Calculated properties

Calculations on Y on Hf's site next to Zr on Hf's site in HfO2 in Pca21 (charge 0, spin 1/2, about C1 symmetry, nucleus: Y with 7 O at 2.15 to 2.43 Å, part of the defect, 4.67 Å from the atom with the most spin) with r2SCAN on HSE06 geometries (remark: the electron may be partly the host's own; the isotropic part lacks core polarization) yield an isotropic hyperfine constant a of yttrium-89 of -2.25 MHz and an anisotropic ⁸⁹Y hyperfine parameter b (A∥ = a + 2b) of -1.75 MHz. With PBEsol on HSE06 geometries, we obtain for the (Ge_Y–Va_O) defect complex in cubic Y₂O₃ in #206 (charge 0, spin 1/2, on the Y site with 6 O at a mean 2.28 Å, about C1 symmetry, nucleus: Y with 5 O at 2.17 to 2.31 Å, 3.71 Å from the atom with the most spin) (remark: this charge is never the stable one; the isotropic part lacks core polarization) an isotropic hyperfine constant a of yttrium-89 of -27.9 MHz and an anisotropic ⁸⁹Y hyperfine parameter b (A∥ = a + 2b) of -2.90 MHz.